We ran RPBE against the same mixture relaxed again on Ti3ON in No. 148 (compare: mixture) and found that its energy above the competing-phase mixture (RPBE) is 45 meV/atom.
We ran RPBE against the same mixture on Li2NdAgBi in No. 129 (compare: mixture) and found that its energy above the competing-phase mixture (RPBE) is 7 meV/atom.